Calculated properties

ZrO2:(Al,V) in the polar Pca2₁ phase, on 9.38% and 9.38% of cation sites respectively, stress-free, one quasi-random Zr26Al3V3O64 cell, single domain, axis 1 the long one and 3 along the polarization as counted from fluorite by r²SCAN+rVV10 (remark: not checked against measurements; the polar phase is strongly distorted) → elastic constant C44 66 GPa, elastic constant C55 36 GPa, elastic constant C66 71 GPa
CCHCHCO(ads) on Ni(111) by optB88-vdW//rev-vdW-DF2 (remark: the same calculation in rev-vdW-DF2 missed its lab check) → ΔE_form with CH4, H2O and H2 gases as the energy reference 4.95 eV
CH3C(O)CHC(CH2)O* → CH2C(O)CHC(CH2)O* + H* on the Ni/Si-terminated NiSi(010) surface (lattice parameters b < a < c) by harmonic transition-state theory on rev-vdW-DF2 (remark: this method missed its lab check on barriers) → log10 of the forward rate constant in s⁻¹ at 200 °C 4.6, log10 of the forward rate constant in s⁻¹ at 300 °C 6.0, log10 of the forward rate constant in s⁻¹ at 400 °C 7.0, log10 of the reverse rate constant in s⁻¹ at 300 °C, per site at unit coverages 5.7
V_O defect in the interface region of a-SiO2 on a-InGaZnO4, 1.6 Å into the amorphous SiO2 from interface 1, at a site bonded to 2 Si + 1 Zn by HSE06 (remark: one site in one model; a metastable level; a nearby site is lower; a lower state of another sort isn't counted; this method missed its lab check; includes rebonding) → ε_vert(+1→0) − E_VBM(a-InGaZnO4) 3.22 eV, energy gained by relaxing the defect in charge state 0 from the geometry of charge state +1 1.90 eV, ε_vert(0→+1) − E_VBM(a-InGaZnO4) -0.04 eV, energy gained by relaxing the defect in charge state +1 from the geometry of charge state 0 1.36 eV, configuration-coordinate difference ΔQ between the +1 and 0 charge states 6.2 amu^½ Å
clean Ru(0001), reaction Ru(dmbd)(CO)3 → C9H9O3Ru* + H* (by C-H scission; Ru(dmbd)(CO)3 = tricarbonyl(2,3-dimethylbutadiene)ruthenium) at a full inhibitor layer of (dimethylamino)trimethylsilane (bound by SiMe3(NMe2) → SiC5H14N* + ½ H2; 1.9 per nm²), 1.57 nm² cell by r²SCAN+rVV10 (remark: the inhibitors move aside, over an unknown barrier) → transition-state C–H distance (reacting atoms) 1.60 Å, transition-state H–Ru distance (reacting atoms) 2.20 Å, transition-state C–Ru distance (reacting atoms) 2.52 Å
the reaction cyclo[CCHCHCHCH]* → cyclo[CCCHCHCH]* + H* on Si-terminated Mo3Si(110) by optB88-vdW//rev-vdW-DF2 (remark: not checked against measurements) → reaction energy at infinite separation of the adsorbed species 0.56 eV
amorphous WO3 with 4.1 OH per nm² (a model of tungsten's native oxide), tricarbonyl(2,3-dimethylbutadiene)ruthenium adsorbed, 1.46 nm² cell, gas at 10 Pa by transition-state theory on HSE06-D3(BJ)//r²SCAN+rVV10 (remark: not checked against measurements; one patch of a glass that a learned potential made) → log10 of the fractional coverage of physisorbed or chemisorbed intact molecules in equilibrium with the gas at 250 °C, not counting reactions -8.4
amorphous In-Ga-O with In:Ga = 3:1, H atom (of a hydroxyl; nearest O at 0.984 and 1.92 Å; its O has In at 2.12 Å (which has 5 O), In at 2.23 Å (6 O), In at 2.25 Å (6 O)) at interstitial H (charge -1; as a hydroxyl; nearest metals In at 2.6 Å, In at 2.6 Å, In at 2.6 Å, In at 2.8 Å and In at 3.1 Å) by r²SCAN (remark: such values missed their lab check, which had only other elements; a learned potential made the glass; it may ionize in a larger cell; metals trap two of the electrons, and in HSE06 such forms are almost never as stable as charge +1; includes a lasting rearrangement of the glass) → C_Q(²H) 0.236 MHz, EFG asymmetry parameter η 0.02
reaction H2O2 + Zr(OH)3(OSi(OH)3) → Zr(OH)3(OOH) + Si(OH)4 in aqueous solution, undissociated molecules at 1 mol/L in pure water, no explicit solvent by PBE0-D3(BJ)/SMD//B3LYP-D4 (remark: checked against only a few measurements) → Gibbs free energy change for the reaction at 25 °C 12.4 kJ mol⁻¹
Cu2O(100) with 5.6 bridging OH/nm² (model of native copper oxide), reaction RuCpEt(CO)2 → C9H9O2Ru* + H* (by C-H scission; RuCpEt(CO)2 = dicarbonyl(cyclopentadienyl)(ethyl)ruthenium), 1.43 nm² cell by optB88-vdW//r²SCAN+rVV10 (remark: r2SCAN+rVV10 missed its lab check on barriers) → ΔE‡ (from the adsorbed state) 1.46 eV, transition-state energy relative to the separated reactants 0.60 eV
tetragonal Ni2BaAs2, r2SCAN structure by LAK + Boltzmann transport with a constant relaxation time (remark: the same calculation in r2SCAN missed its lab check on Hall coefficients for a constant mean free path; a component's sign depends on the scattering that is assumed; so anisotropic that a polycrystal's value can lie far from the mean) → ordinary low-field Hall coefficient RH for B ∥ a at 295 K (negative for electrons) -0.401 ×10⁻¹⁰ m³/C, low-field ordinary Hall coeff. (295 K, B ∥ c, n-type negative) -0.471 ×10⁻¹⁰ m³/C, ordinary RH at 295 K (low-field limit, directional average, negative if electron-like) -0.424 ×10⁻¹⁰ m³/C
amorphous InGaZnO4 (cooled at 3 K/ps), Ga atom (bonded to 4 O; 3.46 Å from the defect) at an O vacancy holding one H (charge +1; as H on metal; the missing O was bonded to 2 In and 1 Zn; nearest metals Zn at 2.1 Å, In at 2.1 Å, In at 2.1 Å, Ga at 3.0 Å and Zn at 3.5 Å) by HSE06 on r²SCAN geometries (remark: such values missed their lab check; a learned potential made the glass) → ⁷¹Ga C_Q 17.9 MHz
SiO2-covered Si3N4, Si atom (bonded to 1 O at 1.61 Å, 2 N at 1.67 to 1.80 Å and 1 Cl at 2.02 Å; bonded to the added Cl; 0.8 Å into the amorphous Si3N4 from the interface) at a Si dangling bond (backed by two N and one O) with added Cl (charge 0; 0.1 Å into the amorphous SiO2 from the interface) in a stack by r²SCAN ΔSCF on HSE06 geometries (remark: atoms' shifts narrowly missed their lab check; one small model of the interface; the frozen core made Si's shifts 12% too large in test molecules) → Si 2p binding energy shift relative to the average inside the defect-free amorphous Si3N4 0.71 eV
epsilon-TiH2 in #139 by rev-vdW-DF2 → nearest-neighbour H-H distance 2.095 Å, shortest H-Ti interatomic distance 1.909 Å, nearest-neighbour Ti-Ti distance 3.079 Å
CoCl2(10-14) facet, reaction Co* + 2 Cl* + 2 Hhfac(g) → Co vacancy + Co(hfac)2(g) + 2 HCl(g) at a top Co atom (originally bonded to 5 Cl), 1.49 nm² cell by RPBE//r²SCAN+rVV10 (remark: r2SCAN+rVV10 missed its lab check on which materials etch; another spin state is close in energy) → overall reaction energy, normalized per atom removed 0.58 eV
H transfer to the surface (N(CH3)2* → CH3NCH2* + H*) on the Si-terminated C54-TiSi2(111) slab with a preadsorbed Si adlayer of 8.8 atoms nm⁻², 1.36 nm² cell by rev-vdW-DF2 (remark: this method missed its lab check on clean surfaces' barriers) → barrier height from the adsorbed reactant to the transition state 1.40 eV, Ea,rev (from separately adsorbed products) 1.04 eV, ETS(covered) − ETS(clean), both relative to the gas phase 0.33 eV
H2(ads) → 2 H(ads) on mixed-terminated (N/Ti) TiN(100) by harmonic transition-state theory on RPBE//rev-vdW-DF2 → log10 of the forward rate constant in s⁻¹ at 200 °C 2.1, log10 of the forward rate constant in s⁻¹ at 300 °C 3.7, log10 of the forward rate constant in s⁻¹ at 400 °C 4.8, log10 of the reverse rate constant in s⁻¹ at 300 °C, per site at unit coverages 8.9, log10 of the probability of reaction per surface impingement from the gas at 300 °C -11.2
SiO2(0001) (α-quartz, 9.7 geminal SiOH/nm²), ordered monolayer of the silanetriol C4H12O3Si (O-H* + R-Si(OH)3 → O-Si(OH)2R* + H2O, R = butyl) by BEEF-vdW on rev-vdW-DF2 geometries (remark: not checked against measurements; the silanes aren't cross-linked; a small difference, which magnifies errors; at one density or more, includes a rearrangement of the surface) → differential reaction energy per molecule from 3.25 to 4.87 molecules/nm² (negative = favorable) -0.4 eV
monoclinic P21/c ZrO2 with 3.12% cation-site Ca doping and 1.56% of O sites vacant for charge compensation, clamped to the polar phase's (001) plane at -2% biaxial strain, in its own lowest orientation, one quasi-random Zr31CaO63 cell by LDA (remark: not checked against measurements) → smallest of the three pseudocubic lattice parameters 4.920 Å, bpc (apc ≤ bpc ≤ cpc) 5.110 Å, largest of the three pseudocubic cell lengths 5.336 Å
gaseous SnHCl2, name: dichlorohydridotin by ωB97X-D3(BJ) → harmonic vibrational frequency of mode 1 of 6 (ascending order) 110 cm-1, harmonic vibrational frequency of mode 2 of 6 (ascending order) 378 cm-1, harmonic vibrational frequency of mode 3 of 6 (ascending order) 382 cm-1, harmonic vibrational frequency of mode 4 of 6 (ascending order) 498 cm-1, harmonic vibrational frequency of mode 5 of 6 (ascending order) 520 cm-1, harmonic vibrational frequency of mode 6 of 6 (ascending order) 1837 cm-1
pair of neutral Tc and Pd atoms in vacuum, lowest electronic state found, relative to the separate atoms by scalar-relativistic ωB97M-V (remark: not checked against measurements) → E_int at R = 0.3 Å 11558.3 eV, E_int at R = 0.35 Å 7950.2 eV, E_int at R = 0.4 Å 5470.7 eV, E_int at R = 0.45 Å 3876.5 eV, E_int at R = 0.5 Å 2842.1 eV, E_int at R = 0.6 Å 1624.6 eV
Al-Re compound Al6Re in #63, rhenium antisite on the aluminum site, the 8e Al site by RPBE + defect scattering theory (remark: not checked against measurements; only the initial slope, as a whole at.% may add far less) → direction-averaged residual resistivity per atomic percent in the dilute limit 108 μΩ cm per at.%
wurtzite AlN in #186, silicon substitutional on nitrogen, charge -1, no free-carrier scattering, 1e20 defects/cm³ by r²SCAN + T-matrix and Boltzmann transport (remark: this method missed its lab check on dopants that give free carriers; the change in the bonds probably reaches beyond the atoms calculated) → average mass-only phonon-defect scattering rate at 2 THz 0.031 ns⁻¹, average mass-only phonon-defect scattering rate at 3 THz 0.17 ns⁻¹, average mass-only phonon-defect scattering rate at 4 THz 0.58 ns⁻¹, average mass-only phonon-defect scattering rate at 6 THz 4.3 ns⁻¹, average mass-only phonon-defect scattering rate at 8 THz 15 ns⁻¹, average mass-only phonon-defect scattering rate at 12 THz 8.7 ns⁻¹
Si(100)-(2×1) with 0.5 ML NH2 and 0.5 ML H (one of each on every dimer, NH2 all on one side of the row), band of the wag of NH2 bonded to Si (mixed with the Si-N stretch of NH2 bonded to Si; 4 modes per cell), 1.2 nm² cell by rev-vdW-DF2 → harmonic band position averaged over modes with intensities as weights 523 cm-1